With HSE06, we obtain for Hf on In's site next to interstitial O in InGaZnO4 (P2/m) (with its cations ordered, in its lowest form at each charge) (remark: the supercell may bias an open shell's anisotropy; not checked against measurements) a dΔE_f/dε for (001) in-plane biaxial strain (positive in tension), q = +2, εF = 0 at the VBM of 140 meV/% and a strain sensitivity of the charged-state formation energy at the VBM, q = +2, uniaxial tensile stress along [100], signed per unit tensile strain of -8 meV/%.

With r2SCAN+rVV10, we obtain for a slab model of the orthorhombic Pca21 HfO₂ (101) surface (free-standing, 8 cation layers) (polarized along c, with OH⁻ and H⁺ bound to the positive and negative surfaces respectively, each at a coverage of 2 per 36 Å²) (remark: not checked against measurements) an average bond length d_avg in cation layer 7 counted from the face on the positive side of the polarization of 2.118 Å and an average bond length d_avg in cation layer 8 counted from the face on the positive side of the polarization of 2.071 Å.

With HSE06 on r2SCAN geometries, we obtain for an O atom (bonded to 3 In and 1 Ga; 3.64 Å from the defect) at an O vacancy (charge 0; the missing O was bonded to 2 In and 1 Ga; nearest metals In at 1.5 Å, In at 1.6 Å, Ga at 2.9 Å, Ga at 3.1 Å and In at 3.4 Å) in amorphous indium gallium zinc oxide with an atomic ratio of In:Ga:Zn = 3:1:2 (remark: such values missed their lab check; a learned potential made the glass; it may ionize in a larger cell; includes a lasting rearrangement of the glass) a ¹⁷O quadrupolar coupling constant C_Q of 2.58 MHz.

Calculations on V_OH defect (one H inside an O vacancy) in a-In-Ga-Zn-O with In:Ga:Zn = 1:4:1 (avg. over sites) with HSE06 (remark: a learned potential made the glass; not checked against measurements; leaves out levels buried in the valence band, so may be too shallow; some of its traps are shallow in r2SCAN, and may ionise in a larger cell) yield a filled KS defect level referenced to the conduction-band minimum, charge -1 of -1.22 eV.

Calculations on Re on In's site in bixbyite In2O3 (Ia-3) (in its lowest form at each charge) with HSE06 (remark: the supercell may bias an open shell's anisotropy; its two charges lie on unlike sites or axes; not checked against measurements) yield a (+2/+1) charge transition level above the VBM at -1.5% hydrostatic volume change of 1.980 eV, a (+2/+1) charge transition level above the VBM at +1.5% hydrostatic volume change of 2.017 eV, a thermodynamic transition level +2/+1 above the valence band edge for -2% biaxial strain on (001), in the most stable defect orientation of 1.955 eV, a thermodynamic transition level +2/+1 above the valence band edge for +2% biaxial strain on (001), in the most stable defect orientation of 2.019 eV, an ε(+2/+1) − E_VBM for the lowest-energy orientation under [110] uniaxial stress at -1% strain of 1.990 eV and an ε(+2/+1) − E_VBM for the lowest-energy orientation under [110] uniaxial stress at +1% strain of 2.003 eV.

With RPBE ΔSCF on r2SCAN+rVV10 geometries, we obtain for a Si atom (in Cl2Si; bonded to 2 Cl, and to 2 Co of the surface) of reacted SiH2Cl2 (split into Cl2Si (on Co) and 2 × H (on Co)) on clean (0001) surface of cobalt (areal coverage of 1.19 per square nanometer) (remark: not checked against measurements; other products may be lower) a binding-energy shift ΔEB of the Si 2p3/2 level from that of Si bound to 2 H and 2 Cl in gaseous SiH₂Cl₂ after addition of the adsorbate-free surface's work function φ of -3.50 eV.

With r2SCAN with HSE06 band edges, we obtain for interstitial F in cubic Sc2O3 (Ia-3) (in the growth that favours it most, with chemical potentials relative to the elements of -3.14 eV for F) (remark: a lower state may be missing; the guest may have taken a host atom's site; not checked against measurements) a formation energy at the VBM for charge state +3 of -0.08 eV and a formation energy at the VBM for charge state +1 of 0.70 eV.

Calculations on Al(CH₃)₃Cl* + RuCl(CO)₃* → Ru(CH₃)Cl(CO)₃* + Al(CH₃)₂Cl* on RuAl(100) (Al termination) with harmonic transition-state theory on rev-vdW-DF2 (remark: this method missed its lab check on barriers; an adsorbate has partly split) yield a log10 of the forward rate constant in s⁻¹ at 200 °C, per site at unit coverages of -0.4, a log10 of the forward rate constant in s⁻¹ at 300 °C, per site at unit coverages of 2.0 and a log10 of the forward rate constant in s⁻¹ at 400 °C, per site at unit coverages of 3.7.